formula & symmetry & case & method & surface energy [J/m²] \\
\hline
monoclinic CdAg2SiS3Te & Cm, #8 & (010) face, 3.9 Å thick film & PET-OMat-S (machine-learned potential) & 0.3 \\